DFT results

r2SCAN+rVV10 shifted to the HSE06 gap predicts that Rb2Na2BaBi2 (space group R-3m) has a long-wavelength refractive index of 3.02, a high-frequency dielectric constant of 9.12, a real part of the complex refractive index at 589 nm of 3.85, a static electronic birefringence of 0.072, a birefringence at a wavelength of 589 nm of 0.258 and a direct-transition absorption onset at α = 1 × 10⁴ cm⁻¹ of 0.86 eV.

r2SCAN+rVV10 gives La4Se3S (space group Pm-3m) a nearest-neighbour bond length d(La–S) of 3.02 Å and a nearest-neighbour bond length d(La–Se) of 3.02 Å.

r2SCAN+rVV10 gives K7P4Pa (space group #31) a calculated E_gap of 1.41 eV.

r2SCAN+rVV10 predicts that IrS6Te2 (space group #12) has a zz component of the Te electric-field-gradient tensor in its principal axis system of -19.9 ×10²¹ V/m² and an asymmetry parameter of the electric field gradient at Te of 0.35.